{"formula": "cubic ordered Mg₀.₁₂₅Zn₀.₈₇₅Se", "sg": "F4̄3m, No. 216", "case": "Bi_Mg defect, an ordered alloy", "xc": "DD-RSH-CAM", "remark": "this charge state isn't settled", "distance from the Bi atom to its nearest neighbour, Se (charge +2) [Å]": 2.70, "displacement of the Bi atom from the lattice site (charge +2) [Å]": 0.04}